First-principles data

With r²SCAN+rVV10, we obtain for the reaction O-H* + Hf(MeCp)2Me(OMe) → O-Hf(MeCp)2(OMe)* + CH4 (Hf(MeCp)2Me(OMe) = methoxo(methyl)bis(methylcyclopentadienyl)hafnium) at a full inhibitor layer of acetic acid (bound by AcOH + OH* → C2H3O2* + H2O; 3.4 per nm²) on a-SiO2 with a surface OH coverage of 4.1 per nm² (in-plane cell area 1.45 nm²) (remark: one patch of a glass that a learned potential made; the slab has a lower form) a d(H–C) of the reacting pair at the TS of 1.42 Å, a d(Hf–O) of the reacting pair at the TS of 3.49 Å, a d(O–H) of the reacting pair at the TS of 1.24 Å and a d(Hf–C) of the reacting pair at the TS of 2.51 Å.

With r²SCAN+rVV10, we obtain for the reaction N-H* + Ru(tmm)(CO)3 → N-Ru(CO)3(tmm·H)* (Ru(tmm)(CO)3 = tricarbonyl(trimethylenemethane)ruthenium) at a full inhibitor layer of acetic acid (bound by AcOH + NH2* → C2H3O2* + NH3; 4.3 per nm²) on amorphous Si3N4 with 4.3×10¹⁴ cm⁻² NH2 and 4.3×10¹⁴ cm⁻² NH (in-plane cell area 1.16 nm²) (remark: one patch of a glass that a learned potential made; other bonds change too; the slab has a lower form) a d(H–C) of the reacting pair at the TS of 1.47 Å, a d(Ru–N) of the reacting pair at the TS of 2.93 Å, a d(N–H) of the reacting pair at the TS of 1.38 Å and a d(Ru–C) of the reacting pair at the TS of 2.24 Å.

With r²SCAN+rVV10, we obtain for the reaction O-H* + HfCp2Me2 → O-Hf(C5H5)2Me* + CH4 (HfCp2Me2 = bis(cyclopentadienyl)dimethylhafnium) at a full inhibitor layer of bis(dimethylamino)dimethylsilane (bound by SiMe2(NMe2)2 + H* → SiC4H12N* + C2H7N; 1.7 per nm²) on amorphous HfO2 with 6.7 OH per nm² (1.19 nm² cell) (remark: one patch of a glass that a learned potential made) a d(H–C) of the reacting pair at the TS of 1.57 Å, a d(Hf–O) of the reacting pair at the TS of 2.24 Å, a d(O–H) of the reacting pair at the TS of 1.04 Å and a d(Hf–C) of the reacting pair at the TS of 2.65 Å.